Crystal; Symmetry; Case; Method; Result
GdLuAcO3N; Pnma, No. 62; -; DFT (r2SCAN); "shear modulus 73 GPa; E-modulus 187 GPa"
CsHf2OTe2; P4/mmm, No. 123; -; r²SCAN+rVV10; "crystallographic density D_x 7.75 g/cm^3; energy above the lowest-energy combination of other phases 97 meV/atom; E_coh 5.31 eV atom⁻¹; DOS at the Fermi level 0.21 per eV per atom"
V2O3; P2/c, No. 13; -; DFT (r2SCAN); magnetic moment 0.00 Bohr magnetons per atom
ordered HfTe0.5S1.5; R-3m, No. 166; -; r²SCAN+rVV10; computed band gap 0.09 eV
Li2Mg2Hf3B10; P3m1, No. 156; -; DFT (r2SCAN); "shear modulus 81 GPa; E-modulus 190 GPa"
GdCuO3; R-3c, No. 167; -; DFT (r2SCAN); "largest atom-resolved magnetic moment 6.86 μ_B; net magnetization 0.00 T; energy change from FM to the most stable non-FM ordering -62 meV per magnetic atom"
WPoO6; R-3, No. 148; -; r²SCAN+U; ΔE_f -1.33 eV atom⁻¹
BaSrTiO4; Pnma, No. 62; -; DFT (r2SCAN); "crystallographic density D_x 5.54 g/cm^3; energy above the lowest-energy combination of other phases 18 meV/atom; E_coh 6.14 eV atom⁻¹"
Na2Tb3Mg2Zr2B8; P-3m1, No. 164; -; DFT (r2SCAN); ΔE_f -0.58 eV atom⁻¹
LiSrAs; Pnma, No. 62; (102) surface; r²SCAN+rVV10; γ_surf 0.88 J/m2
LaAcCoAlO6; R3, No. 146; no spin; DFT (r2SCAN); ΔE_f -3.07 eV atom⁻¹
Ba3Si2Te2; P2/c, No. 13; neutral Te vacancy (V_Te), Te-rich; r²SCAN+rVV10; E_f 4.41 eV